Simulation summary

Sr2Al4Te5Se3 (P1) was studied in DFT-PBEsol, where its static dielectric constant κ equals 11.
Rb2HfBr6 (I4/m) was studied in DFT (r2SCAN), where its static dielectric constant κ equals 8.
Within DFT (r2SCAN), CuSc3O6 (P-1, No. 2) (remark: doubtful) is found to have a static dielectric constant κ of 18.
Within DFT-PBEsol, SnLi2Rb2O4 (C2/m, No. 12) is found to have a static dielectric constant κ of 11.
Within DFT-PBEsol, ZnK2SiTe4 (I-42m, No. 121) (remark: doubtful) is found to have a static dielectric constant κ of 11.
Within DFT (r2SCAN), rubidium iodate (Pmn21, No. 31) is found to have a static dielectric constant κ of 8.
Within DFT (r2SCAN), SnAlAgTe3S (P1, No. 1) is found to have a static dielectric constant κ of 11.
AuAgSrBaO4 (P-1, No. 2) was studied in DFT (r2SCAN) (remark: doubtful), where its static dielectric constant κ equals 16.